Calculations on a neutral O vacancy (site 2 of 6) in MgZn2O3 [Pm] (24-atom cell, from the pure elements) with SCAN+rVV10 (remark: doubtful: it includes the strain energy of another functional's geometry) yield a ΔEf of 4.82 eV.
With TASK, we obtain for Pb substituting for Si (site 2 of 2) in SiO2 [P-1] (1 in 12) a calculated highest occupied to lowest unoccupied eigenvalue gap of 3.837 eV.